crystal; space group; case; method; remark; result
Cs2LiWF6; Fm-3m; -; r²SCAN+D3(BJ)+SOC; -; near-Fermi-level density of states (DOS, window half-width ≈ 0.2 eV) 1.060 states/eV per atom
Nb3Ru; Fm-3m; -; HSE06 hybrid DFT; -; "near-Fermi-level density of states (DOS, window half-width ≈ 0.2 eV) 0.507 states/eV per atom; mean Fermi speed 5.736 10⁵ m/s"
Ti2VMo2; R-3m; -; BLYP; -; near-Fermi-level density of states (DOS, window half-width ≈ 0.2 eV) 1.378 states/eV per atom
YZn2Al2; I4/mmm; -; WC; -; near-Fermi-level density of states (DOS, window half-width ≈ 0.2 eV) 0.252 states/eV per atom
Mg6ZnGa; Pm-3; -; r²SCAN+D3(BJ); -; near-Fermi-level density of states (DOS, window half-width ≈ 0.2 eV) 0.294 states/eV per atom
Ta2ZnAl; I4/mmm; -; DFT (PBEsol); -; "near-Fermi-level density of states (DOS, window half-width ≈ 0.2 eV) 0.503 states/eV per atom; elastic stiffness coefficient c11 193.8 GPa; elastic stiffness coefficient c12 195.8 GPa; elastic stiffness coefficient c13 127.8 GPa; elastic stiffness coefficient c33 214.9 GPa; elastic stiffness coefficient c44 114.6 GPa"
Ti2TaS5Se; P3m1; -; DFT-LDA; -; near-Fermi-level density of states (DOS, window half-width ≈ 0.2 eV) 0.351 states/eV per atom
TiMoS3Se; Cm; constrained to the TiZrS3Se lattice; optB88-vdW; -; "near-Fermi-level density of states (DOS, window half-width ≈ 0.2 eV) 0.545 states/eV per atom; spin polarization around the Fermi energy 46.63 %; maximum spin magnetic moment on a single atom 1.405 μB"
molybdenum disilicide (MoSi2); P6_222; constrained to the CrSi2 lattice; DFT-LDA; -; near-Fermi-level density of states (DOS, window half-width ≈ 0.2 eV) 0.026 states/eV per atom
Pt2PdZn4; I4/mmm; -; BEEF-vdW; -; near-Fermi-level density of states (DOS, window half-width ≈ 0.2 eV) 0.280 states/eV per atom
SrPbP; P4/nmm; at a pressure of 3 GPa; N12; -; near-Fermi-level density of states (DOS, window half-width ≈ 0.2 eV) 0.239 states/eV per atom
PtNiTe4; P2/m; -; OFR2; -; near-Fermi-level density of states (DOS, window half-width ≈ 0.2 eV) 0.497 states/eV per atom
rocksalt cadmium oxide; -; [001] axis strained by -2.4%, remaining dimensions unchanged; WC; -; "near-Fermi-level density of states (DOS, window half-width ≈ 0.2 eV) 0.178 states/eV per atom; mean Fermi speed 2.315 10⁵ m/s"
PtRhB2; I-4m2; at 4.5 GPa; r2SCAN meta-GGA; -; "near-Fermi-level density of states (DOS, window half-width ≈ 0.2 eV) 0.450 states/eV per atom; mean Fermi speed 5.016 10⁵ m/s"
Ta4NbWC3; P3m1; -; HISS; doubtful: the k-mesh, or the interpolation on it, may be too coarse; near-Fermi-level density of states (DOS, window half-width ≈ 0.2 eV) 0.246 states/eV per atom
RhAu2Zn4; I4/mmm; -; r2SCAN meta-GGA; -; near-Fermi-level density of states (DOS, window half-width ≈ 0.2 eV) 0.285 states/eV per atom